{"compound": "Sc4GeTe4", "space_group": "C2/m", "method": "DFT-r2SCAN", "net magnetization [μ_B/atom]": 0.0}
{"compound": "InGa2P3", "space_group": "Cc", "method": "r2SCAN+rVV10", "net magnetization [μ_B/atom]": 0.0}
{"compound": "Fe3Ge2", "space_group": "R-3m", "method": "DFT-r2SCAN", "net magnetization [μ_B/atom]": 0.0, "experimental value": "Fe1.5Ge (alloy, Ni2In type, P63/mmc): saturation moment per atom 0.84 μB"}
{"compound": "TlY2CuSe4", "space_group": "Cmcm", "method": "DFT-HSE06", "net magnetization [μ_B/atom]": 0.0}
{"compound": "ZnSe", "space_group": "P6222", "method": "HSE06+D3", "net magnetization [μ_B/atom]": 0.0}
{"compound": "Li2MgTiO4", "space_group": "I-4m2", "method": "r2SCAN+rVV10", "net magnetization [μ_B/atom]": 0.0}
{"compound": "Mg4ZnSe5", "space_group": "Cmc21", "method": "DFT-HSE06", "net magnetization [μ_B/atom]": 0.0}
{"compound": "Li2PdO3", "space_group": "C2/m", "method": "DFT-HSE06", "net magnetization [μ_B/atom]": 0.0}
{"compound": "Fe3Ni13", "space_group": "P-6m2", "method": "DFT-r2SCAN", "net magnetization [μ_B/atom]": 1.1}
{"compound": "SrS3", "space_group": "Aea2", "method": "rev-vdW-DF2", "net magnetization [μ_B/atom]": 0.0}
{"compound": "Y3InO6", "space_group": "R-3", "method": "HSEsol", "net magnetization [μ_B/atom]": 0.0}
{"compound": "Gd3Sb5O12", "space_group": "I-43m", "method": "DFT-r2SCAN", "remark": "the magnetic order is undecided", "net magnetization [μ_B/atom]": 0.3}
{"compound": "Sr3Pd3Sn", "space_group": "Cmcm", "method": "r2SCAN+rVV10", "net magnetization [μ_B/atom]": 0.0}
{"compound": "MgCdSeS", "space_group": "Pna21", "method": "DFT-r2SCAN", "net magnetization [μ_B/atom]": 0.0}
{"compound": "half-Heusler TmPtSb", "method": "optB86b-vdW", "remark": "4f moments left out", "net magnetization [μ_B/atom]": 0.0}
{"compound": "FeRu8", "space_group": "I4/mmm", "method": "DFT-r2SCAN", "net magnetization [μ_B/atom]": 0.3}